Formula  Symmetry  Functional  Result
Cu4AuSb  F-43m  r2SCAN meta-GGA  electrons per atom (filled shells, Cu 3d) 9.8; band centre from the Fermi level (filled shells, Cu 3d) -2.89 eV; electrons per atom (filled shells, Au 5d) 9.7; band centre from the Fermi level (filled shells, Au 5d) -4.74 eV; electrons per atom (filled shells, Sb 5s) 1.8; band centre from the Fermi level (filled shells, Sb 5s) -9.37 eV
Zr9Mo4Co  P63/mmc  r2SCAN meta-GGA  interband ε2 (3 eV) 20; interband ε2 (5 eV) 10
Eu6In2NH  Fm-3m  r²SCAN+rVV10  quadrupole coupling size (In) 83.3 MHz; highest NQR line (In) 13.9 MHz; field gradient Vzz (N) 0.41 ×10²¹ V/m²; field gradient's asymmetry (N) 0.00; quadrupole coupling size (N) 0.205 MHz; highest NQR line (N) 0.154 MHz
Yb4Mn2Sn5  C2/m  r2SCAN meta-GGA  plasma frequency 1.61 eV; rms Fermi velocity 1.93 ×10⁵ m/s; resistivity times mean free path 40.3 ×10⁻¹⁶ Ω m²; lowest plasma frequency 1.05 eV; highest plasma frequency 2.03 eV; resistivity times mean free path along best axis 27.7 ×10⁻¹⁶ Ω m²
Pb2(SeO4)F2  C2/c  r2SCAN meta-GGA  bulk over shear modulus 3.66; longitudinal sound speed 3.48 km/s; transverse sound speed 1.56 km/s; mean sound speed 1.76 km/s; Debye temperature 212 K; minimum lattice thermal conductivity 0.60 W/(m K)
Hf4VBi2  I4/mcm  r2SCAN meta-GGA  interband ε2 (0.5 eV) 24; interband ε2 (0.75 eV) 18; interband ε2 (1 eV) 19; interband ε2 (1.25 eV) 19; interband ε2 (1.5 eV) 23; interband ε2 (2 eV) 25
YAu8Al2  C2/m  r2SCAN meta-GGA  bulk modulus 121 GPa
Ag2Ru2O7  Fd-3m  r2SCAN meta-GGA  plasma frequency 1.78 eV; rms Fermi velocity 2.22 ×10⁵ m/s; resistivity times mean free path 37.0 ×10⁻¹⁶ Ω m²; spin polarisation of current -7 %
Sr2Au2Al  C2/c  r2SCAN meta-GGA  states at the Fermi level 0.60 per eV per atom
Ag2Zn2Mo3O12  P1  r2SCAN meta-GGA  electron density of states mass 5.2 m_e; effective density of conduction states at 300 K 2.9e+20 per cm³; distance to the next conduction band 0.16 eV; hole mass 10 m_e; hole density of states mass 7.2 m_e; effective density of valence states at 300 K 4.9e+20 per cm³
C26H10F2N4Se2  P-1  r²SCAN + spin-orbit coupling  valence spin splitting 0.00 meV; valence spin splitting coefficient α 0.00 eV Å; conduction spin splitting 0.00 meV; conduction spin splitting coefficient α 0.00 eV Å
ThGeTe  I4/mmm  r²SCAN+rVV10  elastic constant (C11) 141 GPa; elastic constant (C12) 52.3 GPa; elastic constant (C13) 59.2 GPa; elastic constant (C33) 120 GPa; elastic constant (C44) 54.5 GPa; elastic constant (C66) 66.1 GPa